Calculated properties

[r²SCAN] Mg₃ZrO₅ [C2/m, no. 12]: volume = 9.9 Å³ per atom
[r²SCAN] FeGaGe₂ [P-3m1, no. 164]: volume = 16.8 Å³ per atom
[r²SCAN] AlCr2TiN4 [R-3m]: volume = 8.9 Å³ per atom
[r²SCAN] Sc2Ta3Ir5 [Cmcm]: volume = 16.5 Å³ per atom
[r²SCAN] CaAgBi₂ [P4/nmm, no. 129], without spin polarization: volume = 27.3 Å³ per atom
[r²SCAN] TlYbZnCl7 [P-1]: volume = 27.1 Å³ per atom
[r²SCAN+U] BaFe₄O₄(AsO₄)₂ [R3m, no. 160]: volume = 13.0 Å³ per atom
[r²SCAN+rVV10] PtVSbS₆ [P-1, no. 2]: volume = 20.5 Å³ per atom
[r²SCAN] Mo₄Ir₅Ge [C2/m, no. 12]: volume = 14.8 Å³ per atom
[optB86b-vdW] NbSbS₃ [Pnma, no. 62]: volume = 20.9 Å³ per atom
[r²SCAN] LaMn2N3 [Immm]: volume = 11.8 Å³ per atom
[r²SCAN+U] NiTcO₃ [R-3, no. 148]: volume = 10.4 Å³ per atom